Simulation summary

RuRhCoAl3 (space group P3m1)
functional: HISS
DOS within ~0.4 eV of EF: 0.164 states/eV per atom